Calculated properties

formula, system, theory, ΔE_mix vs. isostructural 2D In3GaSe4 and 2D Al3GaSe4 [meV per atom]
Al2InGaSe4, 2D sheet, PET-MAD-S 1.6 (machine-learned potential), -7.893